Simulation summary

Task: estimate the r2SCAN result for Sr2PdPtH8 [C2/m].
Answer: mean distance from Sr to its 12 nearest neighbours 2.708 Å

Q: What does r2SCAN give for Au4CaSr3P4 [C2/m]?
A: The mean distance from Sr to its 12 nearest neighbours is 3.269 Å and the mean distance from Ca to its 12 nearest neighbours is 3.215 Å.